Task: estimate the r²SCAN+U result for MgNi2O3(O2) in Cmcm.
Answer: elastic constant C44 11.5 GPa, elastic constant C55 68.7 GPa and elastic constant C66 13.6 GPa

Q: What does DFT (r2SCAN) give for La8Rh3IrAu4 in R-3m?
A: The elastic constant C11 is 95.2 GPa, the elastic constant C12 is 45.9 GPa, the elastic constant C13 is 51.3 GPa, the elastic constant C33 is 84.6 GPa, the elastic constant C44 is 31.5 GPa and the elastic constant C14 is -10.7 GPa.

Q: What does DFT (r2SCAN) give for Ca3AgGa3 in C2/m?
A: The elastic constant C11 is 66.8 GPa, the elastic constant C12 is 38.7 GPa, the elastic constant C13 is 34.2 GPa, the elastic constant C22 is 72.4 GPa, the elastic constant C23 is 30.3 GPa and the elastic constant C33 is 77.9 GPa.

Task: estimate the DFT (r2SCAN) result for LaCoRhSi2 in I-4m2.
Answer: elastic constant C11 217 GPa, elastic constant C12 63.9 GPa, elastic constant C13 86.6 GPa, elastic constant C33 152 GPa, elastic constant C44 92.4 GPa and elastic constant C66 59.2 GPa

Task: estimate the r²SCAN+rVV10 result for AlPS4 in P-42c.
Answer: elastic constant C11 74.3 GPa, elastic constant C12 1.7 GPa, elastic constant C13 11.4 GPa, elastic constant C33 17.0 GPa, elastic constant C44 11.5 GPa and elastic constant C66 2.9 GPa

Task: estimate the DFT (r2SCAN) result for Y4BSeS2 in I-4m2.
Answer: elastic constant C11 222 GPa, elastic constant C12 27.4 GPa, elastic constant C13 27.7 GPa, elastic constant C33 181 GPa, elastic constant C44 46.6 GPa and elastic constant C66 49.9 GPa

Task: estimate the DFT (r2SCAN) result for LuRh3B2 in P6/mmm.
Answer: elastic constant C11 405 GPa, elastic constant C12 123 GPa, elastic constant C13 175 GPa, elastic constant C33 333 GPa and elastic constant C44 110 GPa

Task: estimate the DFT (r2SCAN) result for Y3Sc4Rh4 in Immm.
Answer: elastic constant C44 18.3 GPa, elastic constant C55 28.0 GPa and elastic constant C66 39.5 GPa